{"compound": "LaIrAu", "space_group": "#187", "method": "PET-OMat-S (machine-learned potential)", "remark": "without LO-TO splitting", "highest zone-center phonon [cm⁻¹]": 166}